First-principles data

Within r2SCAN+rVV10, the reaction I* + H* → HI(g) (recombinative desorption) at neighbouring atoms of two dimers in one row (Si-I and Si-H) on Si(001)-(2×1), bare except at the reaction site (surface supercell of 2.36 nm²) (remark: this method missed its lab check on barriers; a bare dimer is flat rather than buckled in some state; no saddle was found; the reference surface relaxed to a lower form) is found to have a reaction barrier of 2.89 eV.

Within ωB97M-V//r2SCAN+rVV10, the etch step (*O)SiF3 + HCl(g) → *OH + SiClF3(g) (HCl breaking the last Si-O back bond; once the site has reacted with 2 HF) on amorphous SiO2 surface with 4.1 OH nm⁻² (1.45 nm² cell, Si site starting with 1.57, 1.57 and 1.57 Å bonds to F and one 1.59 Å bond to O) (remark: r2SCAN+rVV10 missed its lab check on barriers; one patch of a glass that a learned potential made; one site of one small amorphous model; the surface is metastable, as it has a lower form) is found to have a ΔE‡ relative to the adsorbed state of 1.48 eV, a TS energy relative to separated reactants of 0.99 eV and a transition-state energy relative to the adsorbed products of 0.67 eV.

The etch step (*N)2(*NH)Si(NH2) + HF(g) + NH3(g) → (*N)2SiF(NH2)···*NH2 + NH3(g) (HF adding across the Si-N back bond (to *NH), with NH3 as the proton's relay) on β-Si3N4(0001) with a NH2 coverage of 6.0 nm⁻² and a NH coverage of 6.0 nm⁻² (cell area 1.50 nm²) was studied in RPBE//r2SCAN+rVV10 (remark: r2SCAN+rVV10 missed its lab check on barriers; a lower path may exist), where its ΔE‡ relative to the adsorbed state equals 1.77 eV, its TS energy relative to separated reactants equals 1.14 eV, its backward barrier from an intermediate equals 1.11 eV and its largest cumulative energy rise from any state to a later one on the reaction and desorption pathway equals 1.81 eV.

The reaction SiH2Cl* → SiH2* + Cl* (decomposition of an adsorbed fragment; the group's Cl moves to a surface Si atom that is three or more bonds from its site, and its Si atom bonds to a surface Si atom that is two bonds from its site) at the two atoms of one dimer (Si-SiH2Cl and Ge-Cl) on Si(001)-(2×1), bare except at the reaction site (surface supercell of 2.36 nm²) was studied in RPBE//r2SCAN+rVV10 (remark: r2SCAN+rVV10 missed its lab check on barriers; a lower path may exist; a state with two lone dangling bonds may have a lower, spin-polarized form), where its reaction barrier equals 0.82 eV and its reverse activation barrier E_a(rev) equals 1.08 eV.

The reaction H* + H* → H2(g) (recombinative desorption; both atoms leave one Ge atom) with both atoms from the first of two neighbouring top atoms that aren't dimerised (GeH-H and GeH-H) on Ge(001)-(2×1):H at an in-plane strain of +1.5% (surface supercell of 2.64 nm²) was studied in HSE06-D3(BJ)//r2SCAN+rVV10 (remark: r2SCAN+rVV10 missed its lab check on barriers), where its reaction barrier equals 1.73 eV and its energy barrier of the reverse surface reaction, from adsorbed products equals 0.76 eV.

The reaction pyridine → C5H4N* + H* (by C-H scission) on TiN(111) with a full monolayer of O at the next-layer N lattice sites and 1/3 ML H bonded to O (supercell area of 0.93 nm²) was studied in rev-vdW-DF2//r2SCAN+rVV10 (remark: r2SCAN+rVV10 missed its lab check on barriers; from a constrained structure, not a true saddle), where its ΔE‡ (from the adsorbed state) equals 3.59 eV and its TS energy relative to separated reactants equals 2.81 eV.

The reaction Mo(CO)6 → Mo(CO)5* + CO (neutral ligand's displacement) on hydroxylated m-HfO2(-111), OH_t = 2.3 nm⁻² and OH_br = 2.3 nm⁻² (t = terminal, br = bridging) (surface supercell of 1.31 nm²) was studied in r2SCAN+rVV10 (remark: not checked against measurements; a more strongly bound state lies off this path; the barrier may be largely the molecule's release from another site), where its transition-state energy relative to the adsorbed state equals 1.16 eV and its max(E_j − E_i) over all states i and later states j of the reaction path, including the desorbed state equals 1.16 eV.

Within RPBE//r2SCAN+rVV10, the reaction SiH4(g) + H* → SiH3* + H2(g) (exchange with a surface group; the molecule's H atom bonds to the surface group's H atom, and the rest of the molecule stays on the surface) at a surface N atom on AlN (000-1) face covered with adsorbed hydrogen (fractional H surface coverage 0.75, slab supercell with 1.00 nm² surface area per side) (remark: not checked against measurements) is found to have a transition-state energy relative to the adsorbed state of 1.01 eV, a transition state energy with respect to the isolated reactants of 1.09 eV, an energy barrier of the reverse surface reaction, from adsorbed products of 0.89 eV and a max(E_j − E_i) over all states i and later states j of the reaction path, including the desorbed state of 1.09 eV.

The ligand transfer F* + SiCl4 → Cl* + SiFCl3, which hands Cl to a top Hf atom (originally bonded to 6 F) on HfF4(100) (1.52 nm² cell) was studied in HSE06-D3(BJ)//r2SCAN+rVV10 (remark: r2SCAN+rVV10 missed its lab check on barriers), where its ΔE‡ relative to the adsorbed state equals 0.83 eV, its TS energy relative to separated reactants equals 0.27 eV, its transition-state energy relative to the adsorbed products equals 0.91 eV and its largest cumulative energy rise from any state to a later one on the reaction and desorption pathway equals 0.83 eV.

Within r2SCAN+rVV10, the reaction C3H9OSi* + H2O → C3H10OSi + OH* at a full inhibitor layer of (dimethylamino)trimethylsilane (bound by SiMe3(NMe2) + H* → SiC3H9* + C2H7N; 3.0 per nm²) on monoclinic ZrO2(-111), hydroxylated (4.5 bridging OH per nm²) (supercell area of 1.33 nm²) (remark: this method missed its lab check on layers' densities and losses; a higher saddle may lie on the way) is found to have a ΔE‡ (from the adsorbed state) of 0.90 eV and a TS energy relative to separated reactants of 0.01 eV.